Calculated properties

At the ωB97X-D3(BJ) level, the transition state of the gas-phase ligand exchange Pt(CH3)3Cp + Al(CH3)3 → Pt(CH3)4 + Al(CH3)2Cp (singlet reaction channel) shows a Al-C distance (forming bond) of 2.41 Å and a Al-C Mayer bond order (forming bond) of 0.31. According to rev-vdW-DF2//r2SCAN+rVV10, the etch reaction SrF2(s) + TMEDA(g) → SrF2(TMEDA)(g) (TMEDA = tetramethylethylenediamine) of solid SrF$_{2}$ (Fm-3m) (remark: only r2SCAN+rVV10 has a lab check's verdict) has an overall reaction energy per atom removed of 2.80 eV. According to r2SCAN+rVV10//rev-vdW-DF2, Rh(Me-amd)(CO)$_{2}$* → Rh(CH$_{3}$NC(CH$_{3}$)NCH$_{2}$)(CO)$_{2}$* + H* over Rh(111) at 23.5 preadsorbed B per nm² (1.57 nm² cell, Me-amd: N,N'-dimethylacetamidinate) (remark: this method puts whole depositions too far uphill; the surface itself rearranges; an adsorbed state may be short-lived; the layer rearranges into a lower form than its reference; the layer has a lower arrangement that the search missed; the search may have missed a lower arrangement of the layer; the slab's lower magnetic state isn't used) has a reaction energy (each species adsorbed separately) of -1.24 eV. At the DD-RSH-CAM level, Ag on Bi's site in rhombohedral Bi2Se3 (R-3m) shows a distance from the Ag atom to its nearest neighbour, Se (charge -2) of 2.62 Å and a displacement of the Ag atom from the lattice site (charge -2) of 1.02 Å. According to RPBE//rev-vdW-DF2, Ti(cyclo[CCHCHCHCH])Cl3 adsorbed on Si/Ti-terminated C54-TiSi2(131) (axes a < b < c) (remark: the same calculation in rev-vdW-DF2 missed its lab check; an adsorbate's ring lies on the surface, and has nearly left its metal; close to its periodic image, so may depend on the cell's size; some starts fell apart, so it may be short-lived) has a formation energy (against Ti(s), CH4(g), HCl(g) and H2(g)) of 1.65 eV. At the r2SCAN+rVV10 on rev-vdW-DF2 geometries level, an ordered monolayer of the phosphonic acid C11H23O3P (R-PO(OH)2 → RPO3H* + ½ H2, R = undec-10-enyl) on bare Ta(110) (5.21 molecules per nm², 2 per cell) (remark: this kind of calculation missed its lab check; such changes were mostly too negative) shows a change in work function on coating of -2.54 eV. According to DD-PBE0 on HSE06 geometries, the complex formed by Cd substituting for Ga and a missing P atom (CdGa–VP) in GaP (gallium(III) phosphide) (charge +1, spin 1/2, about Cs symmetry, nucleus: Ga with 4 P at 2.36 to 2.39 Å, 3.68 Å from the atom with the most spin, mean of 2 alike, the lower in isotropic coupling's size of 2 such) (remark: this charge is never the stable one) has a net spin on the atom (in its Voronoi cell) of 0.007 electrons. At the RPBE-D3(0) on r2SCAN+rVV10 geometries level, an isolated O$_{2}$ molecule on unsupported graphene with a V$_{6}$ pore (one hexagon removed) terminated by 6 H atoms, one per edge atom (physisorbed) shows a net spin moment of 1.99 μB. At the optB88-vdW//rev-vdW-DF2 level, Al(CH3)2 adsorbed on Al/Ni-terminated NiAl(110) precovered with 2.4 acac per nm² (1.64 nm² cell, acac: acetylacetonate) (remark: the same calculation in rev-vdW-DF2 missed its lab check on clean surfaces; the clean surface's cell may differ in width) shows a change in adsorption energy from the clean surface (positive if weaker) of -0.27 eV. At the r2SCAN ΔSCF on r2SCAN+rVV10 geometries level, a surface Ni atom (bonded to 4 Si, and to Cl of the adsorbate; 0.2 Å above the adsorbate-free surface's top heavy atom) beside intact adsorbed InCl3 on bare NiSi(010), in the setting Pnma, whose b is the shortest axis (coverage 0.89 per nm²) (remark: its lab check passed, but had no case like this; the thin slab distorts; the surface is metastable, as it has a lower form; partly dissociated, with a bond stretched by over 18%; its calibration, in a metal, may not carry over; at best metastable, as a reacted form is lower) shows a core-level Ni 2p3/2 binding energy (from the Fermi level, calibrated to one measured line) of 852.91 eV. According to rev-vdW-DF2, adsorbed W(CO)$_{6}$ on bare Pd(111) (not dissociated, surface concentration 0.95E14 cm-2) (remark: the same calculation in r2SCAN+rVV10 missed its lab check; at best metastable, as a reacted form is lower in r2SCAN+rVV10) has an adsorption energy (negative if bound) of -2.16 eV. According to ωB97M-V//r2SCAN+rVV10, the ligand transfer F* + GeCl4 → Cl* + GeFCl3, which hands Cl to a top Sn atom (originally bonded to 6 F) on SnF$_{4}$ (001) surface (lateral cell area of 1.65 nm²) (remark: r2SCAN+rVV10 missed its lab check on barriers) has an activation barrier (from the adsorbed state) of 1.00 eV, a transition-state energy (relative to the separated reactants) of 0.59 eV, a reverse barrier (from the adsorbed products) of 1.39 eV and an overall barrier (largest rise from any state to a later one, desorption included) of 1.00 eV. According to binary-encounter-Bethe (BEB) theory on G0W0 levels//ωB97X-D3(BJ), gaseous ZrF2Cl (name: chlorodifluorozirconium) (remark: not checked against measurements) has a total electron-impact ionization cross section at 70 eV of 9.84 Å², a total electron-impact ionization cross section at 100 eV of 9.88 Å², a total electron-impact ionization cross section at 200 eV of 8.26 Å², a total electron-impact ionization cross section at 500 eV of 5.09 Å² and a total electron-impact ionization cross section at 1000 eV of 3.15 Å². According to hybrid DFT (HSE06), C on O's site next to C on O's site in HfZrO4 (Pc) (an ordered alloy, in its lowest form at each charge) (remark: not checked against measurements) has a change in formation energy at a hydrostatic volume change of -1.5% (charge +2, Fermi level at the valence band top) of 148 meV, a change in formation energy at a hydrostatic volume change of +1.5% (charge +2, Fermi level at the valence band top) of -158 meV, a change in formation energy at -2% biaxial strain in the (001) plane (charge +2, Fermi level at the valence band top) of 199 meV, a change in formation energy at +2% biaxial strain in the (001) plane (charge +2, Fermi level at the valence band top) of -207 meV, a change in formation energy at -1% strain under uniaxial stress along [100] (charge +2, Fermi level at the valence band top) of 3 meV and a change in formation energy at +1% strain under uniaxial stress along [100] (charge +2, Fermi level at the valence band top) of -1 meV. At the DFT (r2SCAN) level, vacancy-mediated migration of Cr in TiRu (Pm$\bar{3}$m) (substitutional on the Ru site, paired with V_Ru) shows a Bader charge of Cr (at the transition state) of -0.49 e, a magnetic moment of Cr (at the transition state) of 0 μB, a relaxation volume (at the transition state) of -0.1 Å³, a shortest Cr-Ti distance (at the transition state) of 2.47 Å and a shortest Cr-Ru distance (at the transition state) of 3.06 Å. At the rev-vdW-DF2 level, SiF$_{2}$CH$_{3}$ on Pt(111) shows a shortest bond from adsorbate Si to surface Pt of 2.31 Å, a C-H bond length within the adsorbate of 1.10 Å, a C-Si bond length within the adsorbate of 1.86 Å and a Si-F bond length within the adsorbate of 1.61 Å. At the r2SCAN+rVV10 level, initially bare anatase TiO2(001), after adsorbing 5.5 HCl per nm² (1.28 nm² cell) (remark: a rebuilt layer, which a real surface needn't reach; the starting surface has a lower form) shows a mean Bader charge (added Cl bonded to 1 Ti) of -0.64 e and a mean Cl-Ti bond length (added Cl bonded to 1 Ti) of 2.400 Å. At the r2SCAN+rVV10 level, the reaction Al-O + H2 → Al-H + H-O of one molecule with one Al-O bond in amorphous Zr$_{2}$Al$_{2}$O$_{7}$ network (one Al–O site (1.81 Å) chosen for a low transition state, Al attacked and bonded to 5 O, O leaving and bonded to 1 Al and 2 Zr at 101° and 125° to the bond, measured in the product) (remark: a learned potential made the glass; other bonds change too; the attacked bond doesn't fully break) shows a distance from the attacked Al to the leaving O of 1.92 Å, a distance from the attacked Al to the molecule's attacking H of 1.90 Å, a distance from the molecule's attacking H to the transferred H of 2.00 Å and a distance from the leaving O to the transferred H of 0.98 Å. According to rev-vdW-DF2, a single Bi atom adsorbed on the bare (001) surface of W$_{2}$N in the tetragonal β-Mo$_{2}$N structure (remark: the same calculation in r2SCAN+rVV10 missed its lab check on metal adatoms; the surface is metastable, as it has a lower form) has an adsorption energy from the free atom (negative if bound) of -4.600 eV. At the DFT (r2SCAN) level, vacancy-mediated migration of Mn in MoC (molybdenum monocarbide) (P$\bar{6}$m2) (substitutional on the C site, paired with V_C) (remark: not checked against measurements) shows a solute-vacancy binding energy (positive if they attract) of 0.25 eV. At the DFT (r2SCAN) level, TiAl (P4/mmm) (L10 structure, in shear on (001) along [110], other stresses relaxed) (remark: run without spin, though a magnetic state lies lower at the highest stress; past the first instability in r2SCAN) shows a true shear stress (at 21% shear strain) of 17.7 GPa, a true shear stress (at 24.5% shear strain) of 17.9 GPa and a true shear stress (at 28% shear strain) of 17.5 GPa. According to ωB97M-V/C-PCM//B3LYP-D4, the Si-Si bond-breaking attack of NH$_{2}$O⁻(aq) on the SiH(SiH$_{3}$)(OH)-SiH$_{3}$ cluster model of silicon (explicit solvation by 3 further H2O, 1 mol dm⁻³ etchant, by an associative mechanism) (remark: this method missed its lab check) has a Gibbs energy barrier at 25 °C (largest rise from the reactants or any minimum reached first) of 33.4 kJ/mol and a log10 of the Eyring rate per bond in s⁻¹ (25 °C, 1 mol/L of etchant) of 6.9. At the HSE06-D3(BJ)//r2SCAN+rVV10 level, the etch step (*C)Si(OH)3 + H2O(g) + H2O(g) → *CH + H2O(g) + Si(OH)4(g) (H2O breaking the last Si-C back bond, with a second H2O as the proton's relay; once the site has reacted with 2 H2O) on (0001)-oriented 4H-SiC in which every outermost silicon atom carries one hydrogen atom (periodic slab with a lateral area of 0.98 nm²) (remark: r2SCAN+rVV10 missed its lab check on barriers; may include the relief of strain in an etched pit; on the hexagonally stacked one of this polytype's two terraces; other bonds change too) shows a reverse barrier (from the adsorbed products) of 5.06 eV. According to r2SCAN+rVV10, the band of the bend of OH bonded to two Al (mixed with the rock of CH3 bonded to Si; the lower in wavenumber of 2 such; 2 modes per cell) at the reacting site before the step O-H* + O-SiMe2(NMe2)* → (O)2SiMe2* + HNMe2 (earlier: SiMe2(NMe2)2 binds at O-H and loses NMe2 as HNMe2) on hydroxylated α-Al$_{2}$O$_{3}$(0001) (15.3 bridging OH/nm²) (lateral cell size 1.4 nm²) (remark: such values missed their lab check in r2SCAN+rVV10) has a harmonic wavenumber of the band's lowest mode of 844 cm-1, a harmonic wavenumber of the band's highest mode of 856 cm-1, a harmonic wavenumber (as seen by a field normal to the surface) of 856 cm-1 and a harmonic wavenumber (as seen by a field parallel to the surface) of 851 cm-1. At the HISS level, interstitial hydrogen close to the interface of m-HfO$_{2}$(001) with amorphous SiO$_{2}$ (site in a-SiO$_{2}$ at 0.2 Å from interface no. 2, bound to 1 O in the +2 state and to 1 Hf plus 1 Si in the -1 state) (remark: one site in one model; the same calculation in HSE06 missed its lab check) shows a transition level above valence band of monoclinic HfO2 (+2/+1) of 0.12 eV and a transition level above valence band of monoclinic HfO2 (+1/-1) of 4.84 eV. At the rev-vdW-DF2 level, gaseous In(C13H25N2)(Me)2 (C13H25N2 has SMILES CC(=CC(C)=NC(C)(C)C)[N-]C(C)(C)C) (from the crystal with space group Fdd2, 2 formula units per primitive cell, hypothetical packing copied from the Al analogue) shows a dipole moment of 1.55 D, a mean In-N bond length of 2.233 Å and a mean In-C bond length of 2.188 Å. According to HISS, fluorine substituting for oxygen in amorphous In$_{2}$O$_{3}$ (n-type limit (E$_{F}$ at the CBM), ½F$_{2}$ and ½O$_{2}$ reservoirs, O site with pre-defect bonds to In of 2.10, 2.18, 2.21 and 2.22 Å) (remark: a learned potential made the glass; not checked against measurements; one site in one model) has a formation energy (charge +1) of -1.17 eV. At the optB86b-vdW on r2SCAN geometries level, solute Ir atoms in RhAl (rhodium aluminide) (Pm$\bar{3}$m) (chemical potentials bounded by the elemental phases or spontaneous vacancy formation, competing compounds not considered) (remark: the same calculation in r2SCAN missed its lab check) shows an equilibrium activation energy of diffusion by Rh vacancies, from its most stable site (Rh-rich) of 5.68 eV and an equilibrium activation energy of diffusion by Rh vacancies, from its most stable site (Al-rich) of 3.95 eV. According to r2SCAN+rVV10, Pd at an interstitial site (Pd$_{i}$) in Ge$_{4}$Se$_{3}$S (P$\bar{1}$) (alloy with ordered site occupancies) has a distance from the Pd atom to its nearest neighbour, S (charge +2) of 2.37 Å and a distance from the Pd atom to its nearest neighbour, S (charge 0) of 2.31 Å. At the DFT (r2SCAN) level, extra O atom at an interstitial site near the amorphous HfO$_{2}$/amorphous In$_{2}$O$_{3}$ interface (1.7 Å into the amorphous HfO2 from interface 2, bonded to 2 In + 1 O at charge +2, bonded to 2 Hf + 1 In at charge -2) (remark: one site in one model; includes a wider rearrangement of the stack; the defect moves or rebonds away from this site; not converged with the cell's size; the same calculation in HSE06 missed its lab check) shows an effective correlation energy U (charge -1) of -1.52 eV. According to HISS, S substituting for O (SO) in quartz-type germanium oxide (total magnetization (μB): 1 for q = +1, 0 for q = 0) (remark: the same atoms are lower as another defect; such values missed their lab check) has an emission width at 0 K (electron capture at charge +1) of 0.54 eV and an emission width at 0 K (hole capture at charge 0) of 0.52 eV. At the DFT (PBEsol) level, niobium cluster (n = 5) on a bare GaN(10$\bar{1}$0) substrate (lowest-energy geometry found, no chemical reaction with the support) (remark: the same calculation in r2SCAN+rVV10 missed its lab check; the intact adatom is only metastable; a larger cell may hold a lower, longer shape) shows a binding energy per atom against isolated adatoms (positive if bound) of 0.64 eV and an energy to detach one atom as an isolated adatom of 0.90 eV.